Simulation summary

Task: estimate the DFT (r2SCAN) result for CuAgAl [I4mm].
Answer: bare conduction-electron plasma energy E_p 7.47 eV, lowest principal unscreened plasma frequency 5.88 eV, localised surface plasmon Q factor (−ε_1/ε_2) for 633 nm light 0.81, solar absorptance at zero transmittance 29 %, visible light transmittance of a 10 nm film 30 % and interband ε_2 averaged over 800–2500 nm 26

Task: estimate the DFT (r2SCAN) result for V4Mo3Pt [P4/mmm].
Answer: bare conduction-electron plasma energy E_p 3.64 eV, lowest principal unscreened plasma frequency 3.55 eV, energy of the lowest plasmon mode 11.33 eV, localised surface plasmon Q factor (−ε_1/ε_2) for 633 nm light 0.23, solar absorptance at zero transmittance 33 % and visible light transmittance of a 10 nm film 14 %

Q: What does r2SCAN+rVV10 give for CaY4Bi5 [Immm]?
A: The bare conduction-electron plasma energy E_p is 2.59 eV, the lowest principal unscreened plasma frequency is 2.12 eV, the energy of the lowest plasmon mode is 14.49 eV, the solar absorptance at zero transmittance is 60 %, the visible light transmittance of a 10 nm film is 45 % and the hyperbolic bandwidth is 0.00 eV.

Task: estimate the DFT (r2SCAN) result for Ca2Cu3Ga6 [P-62m].
Answer: bare conduction-electron plasma energy E_p 4.12 eV, lowest principal unscreened plasma frequency 3.35 eV, energy of the lowest plasmon mode 13.48 eV, localised surface plasmon Q factor (−ε_1/ε_2) for 633 nm light 0.44, solar absorptance at zero transmittance 34 % and visible light transmittance of a 10 nm film 24 %

Q: What does DFT (r2SCAN) give for HfZrAs [P-62m]?
A: The bare conduction-electron plasma energy E_p is 2.29 eV, the lowest principal unscreened plasma frequency is 1.94 eV, the energy of the lowest plasmon mode is 18.67 eV, the localised surface plasmon Q factor (−ε_1/ε_2) for 633 nm light is 0.17, the solar absorptance at zero transmittance is 42 % and the visible light transmittance of a 10 nm film is 18 %.

Task: estimate the DFT (r2SCAN) result for Ti₄Sn₂N [I4/mmm].
Answer: bare conduction-electron plasma energy E_p 2.75 eV, lowest principal unscreened plasma frequency 2.62 eV, energy of the lowest plasmon mode 16.04 eV, solar absorptance at zero transmittance 48 %, visible light transmittance of a 10 nm film 27 % and hyperbolic bandwidth 0.00 eV

Q: What does DFT (r2SCAN) give for Ni₄CdP₃ [Imm2]?
A: The bare conduction-electron plasma energy E_p is 3.74 eV, the lowest principal unscreened plasma frequency is 3.24 eV, the energy of the lowest plasmon mode is 19.25 eV, the localised surface plasmon Q factor (−ε_1/ε_2) for 633 nm light is 0.01, the solar absorptance at zero transmittance is 42 % and the visible light transmittance of a 10 nm film is 23 %.

Q: What does DFT (r2SCAN) give for MgPd2Sn [Fm-3m]?
A: The bare conduction-electron plasma energy E_p is 7.56 eV, the energy of the lowest plasmon mode is 2.26 eV, the spectral width of the transmission window above the plasmon is 0.00 eV, the localised surface plasmon Q factor (−ε_1/ε_2) for 633 nm light is 2.3, the solar absorptance at zero transmittance is 29 % and the visible light transmittance of a 10 nm film is 74 %.

Q: What does DFT (r2SCAN) give for Y4AgAu2 [R-3m]?
A: The bare conduction-electron plasma energy E_p is 2.79 eV, the lowest principal unscreened plasma frequency is 2.41 eV, the energy of the lowest plasmon mode is 11.90 eV, the localised surface plasmon Q factor (−ε_1/ε_2) for 633 nm light is 0.75, the solar absorptance at zero transmittance is 42 % and the visible light transmittance of a 10 nm film is 53 %.

Q: What does DFT (r2SCAN) give for Ti2Cu4Zn3 [P-3m1]?
A: The bare conduction-electron plasma energy E_p is 3.35 eV, the lowest principal unscreened plasma frequency is 3.28 eV, the energy of the lowest plasmon mode is 14.29 eV, the solar absorptance at zero transmittance is 47 %, the visible light transmittance of a 10 nm film is 34 % and the hyperbolic bandwidth is 0.00 eV.

Q: What does r2SCAN+rVV10 give for La₃FeBi [R3m]?
A: The bare conduction-electron plasma energy E_p is 4.35 eV, the energy of the lowest plasmon mode is 10.07 eV, the solar absorptance at zero transmittance is 48 %, the visible light transmittance of a 10 nm film is 25 %, the hyperbolic bandwidth is 0.00 eV and the interband ε_2 averaged over 800–2500 nm is 20.

Task: estimate the DFT (r2SCAN) result for Y₄Ru₃Pd [P4/mmm].
Answer: bare conduction-electron plasma energy E_p 5.27 eV, lowest principal unscreened plasma frequency 5.20 eV, energy of the lowest plasmon mode 11.31 eV, localised surface plasmon Q factor (−ε_1/ε_2) for 633 nm light 0.23, solar absorptance at zero transmittance 41 % and visible light transmittance of a 10 nm film 35 %

Task: estimate the DFT (r2SCAN) result for Mg₂Au₈Ge [Immm].
Answer: bare conduction-electron plasma energy E_p 6.24 eV, lowest principal unscreened plasma frequency 5.69 eV, localised surface plasmon Q factor (−ε_1/ε_2) for 633 nm light 0.93, solar absorptance at zero transmittance 26 %, visible light transmittance of a 10 nm film 26 % and hyperbolic bandwidth 0.00 eV

Q: What does DFT (r2SCAN) give for Zr₄SiC₂ [Cmcm]?
A: The bare conduction-electron plasma energy E_p is 3.19 eV, the lowest principal unscreened plasma frequency is 2.67 eV, the energy of the lowest plasmon mode is 18.76 eV, the solar absorptance at zero transmittance is 51 %, the visible light transmittance of a 10 nm film is 29 % and the hyperbolic bandwidth is 0.00 eV.

Task: estimate the DFT (r2SCAN) result for Ir₂Cu₂Zn₅ [P1̄].
Answer: bare conduction-electron plasma energy E_p 4.90 eV, lowest principal unscreened plasma frequency 3.60 eV, energy of the lowest plasmon mode 16.11 eV, localised surface plasmon Q factor (−ε_1/ε_2) for 633 nm light 0.03, solar absorptance at zero transmittance 40 % and visible light transmittance of a 10 nm film 21 %

Q: What does DFT (r2SCAN) give for RuRh5B4 [C2/m]?
A: The bare conduction-electron plasma energy E_p is 4.72 eV, the lowest principal unscreened plasma frequency is 3.99 eV, the localised surface plasmon Q factor (−ε_1/ε_2) for 633 nm light is 0.29, the solar absorptance at zero transmittance is 38 %, the visible light transmittance of a 10 nm film is 28 % and the hyperbolic bandwidth is 0.00 eV.